DFT results

| Compound | Symmetry | System | Theory | Remark | Result |
|---|---|---|---|---|---|
| rutile TiO₂ | P4₂/mnm, tetragonal | Ni replacing Ti (NiTi), charge +1, spin 1/2, about C1 symmetry, nucleus: Ni with 6 O at 1.85 to 1.89 Å, part of the defect, 1.85 Å from the atom with the most spin | r2SCAN on HSE06 geometries | transition-metal guests' couplings missed their lab check; this charge is never the stable one; the ground state is unsure | isotropic ⁶¹Ni hyperfine coupling a 17.7 MHz; axial ⁶¹Ni hyperfine coupling b (A∥ = a + 2b) -3.06 MHz |
| cubic BN | - | Ni replacing B (NiB), charge +1, spin 1, about Cs symmetry, nucleus: Ni with 4 N at 1.77 Å, part of the defect and with the most spin | HSE06 hybrid DFT | transition-metal guests' couplings missed their lab check; much of the isotropic part may be the PAW potential's error; the orbital term is left out, and may be large | isotropic ⁶¹Ni hyperfine coupling a 49.0 MHz |